| Formula | Symmetry | Case | Theory | Average isomer shift relative to CaSnO$_3$ or SnO$_2$ [mm/s] |
|---|---|---|---|---|
| Y2InSn3 | Cmmm | 119Sn Mössbauer spectrum | DFT-r2SCAN | 2.20 |
| monoclinic IrLa$_2$Sn$_2$ | No. 12 | recoil-free γ-ray resonance absorption by tin-119 | DFT-r2SCAN | 1.88 |
| orthorhombic IrPtSn$_4$Sr$_2$ | No. 38 | recoil-free γ-ray resonance absorption by tin-119 | DFT-r2SCAN | 1.96 |
| orthorhombic NbSn$_3$Ti$_{12}$ | No. 47 | recoil-free γ-ray resonance absorption by tin-119 | DFT-r2SCAN | 1.52 |
| ThNi2Sn2 | P4/nmm | 119Sn Mössbauer spectrum | DFT-r2SCAN | 1.61 |
| orthorhombic SeSnTe | No. 31 | recoil-free γ-ray resonance absorption by tin-119 | r²SCAN+rVV10 | 1.61 |
| rhombohedral Br$_6$InSn$_2$Tl | No. 146 | recoil-free γ-ray resonance absorption by tin-119 | r²SCAN+rVV10 | 3.78 |
| monoclinic Pd$_4$Sn$_7$Sr$_3$ | No. 12 | recoil-free γ-ray resonance absorption by tin-119 | DFT-r2SCAN | 2.11 |
| monoclinic S$_3$Se$_2$Sn$_6$Te | No. 12 | recoil-free γ-ray resonance absorption by tin-119 | r²SCAN+rVV10 | 3.53 |
| orthorhombic Ba$_2$GaSn$_3$ | No. 25 | recoil-free γ-ray resonance absorption by tin-119 | DFT-r2SCAN | 2.12 |
| NiCu2Sn4 | C2/m | 119Sn Mössbauer spectrum | DFT-r2SCAN | 2.16 |
| CaPtSn3 | I4mm | 119Sn Mössbauer spectrum | DFT-r2SCAN | 2.11 |
| Sr4Sn3VO12 | Fmmm | 119Sn Mössbauer spectrum | DFT-r2SCAN | -0.05 |
| orthorhombic La$_2$Ni$_3$Sn$_5$ | No. 72 | recoil-free γ-ray resonance absorption by tin-119 | DFT-r2SCAN | 1.87 |
| rhombohedral Co$_3$Sn$_4$ | No. 166 | recoil-free γ-ray resonance absorption by tin-119 | DFT-r2SCAN | 1.88 |
| orthorhombic AlSn$_3$Zr$_2$ | No. 38 | recoil-free γ-ray resonance absorption by tin-119 | DFT-r2SCAN | 1.94 |
| La2MnPt4Sn3 | P-4m2 | 119Sn Mössbauer spectrum | DFT-r2SCAN | 1.54 |
| monoclinic PSbSn | No. 8 | recoil-free γ-ray resonance absorption by tin-119 | r²SCAN+rVV10 | 2.64 |
| tetragonal Ba$_2$Pd$_4$Sn$_3$Zn | No. 115 | recoil-free γ-ray resonance absorption by tin-119 | DFT-r2SCAN | 1.91 |
| rhombohedral Sn$_4$Ti$_7$ | No. 166 | recoil-free γ-ray resonance absorption by tin-119 | DFT-r2SCAN | 1.71 |
| Ca2Ni3RhSn4 | P-4m2 | 119Sn Mössbauer spectrum | DFT-r2SCAN | 1.72 |
| rhombohedral SeSn$_2$Te | No. 160 | recoil-free γ-ray resonance absorption by tin-119 | r²SCAN+rVV10 | 3.43 |
| tetragonal Ir$_4$Pr$_5$Sn$_{10}$ | No. 127 | recoil-free γ-ray resonance absorption by tin-119 | DFT-r2SCAN | 1.86 |
| La3Fe2Sn4 | C2/m | 119Sn Mössbauer spectrum | DFT-r2SCAN | 1.89 |
| monoclinic MgRhSn$_3$ | No. 12 | recoil-free γ-ray resonance absorption by tin-119 | DFT-r2SCAN | 2.22 |
| orthorhombic La$_3$OSn$_2$ | No. 62 | recoil-free γ-ray resonance absorption by tin-119 | DFT-r2SCAN | 2.02 |
| Ca2Pd4GaSn3 | P-4m2 | 119Sn Mössbauer spectrum | DFT-r2SCAN | 1.78 |
| orthorhombic Sn$_2$Ta | No. 70 | recoil-free γ-ray resonance absorption by tin-119 | DFT-r2SCAN | 2.05 |
| monoclinic Bi$_2$In$_2$Sn$_5$ | No. 12 | recoil-free γ-ray resonance absorption by tin-119 | r²SCAN+rVV10 | 2.91 |
| Sn2H3CPO3Cl2 | P-1 | 119Sn Mössbauer spectrum | r²SCAN+rVV10 | 3.61 |
| tetragonal HfIr$_4$Sn$_6$ | No. 121 | recoil-free γ-ray resonance absorption by tin-119 | DFT-r2SCAN | 1.66 |
| tetragonal AlMg$_4$Sn$_3$Sr$_2$ | No. 115 | recoil-free γ-ray resonance absorption by tin-119 | DFT-r2SCAN | 1.88 |